DFT results

PBEsol gives a (110)-oriented surface of monoclinic TiPt2CuAl2 (P2/m) (3.8 Å slab) (remark: doubtful) an average DOS within approximately ±0.2 eV of the Fermi level of 0.830 states/eV per atom.

r²SCAN predicts that a (100)-oriented surface of orthorhombic Pd6CuZn2 (Fmmm) (6.0 Å slab) has an average DOS within approximately ±0.2 eV of the Fermi level of 0.594 states/eV per atom.

HISS gives the (001) surface of YPo (Fm-3m) (6.2 Å film) an average DOS within approximately ±0.2 eV of the Fermi level of 0.570 states/eV per atom.

HSE06 predicts that the (10-10) surface of Mg6PtAg2 (P-3m1) (12.2 Å film) (remark: doubtful) has an average DOS within approximately ±0.2 eV of the Fermi level of 0.264 states/eV per atom.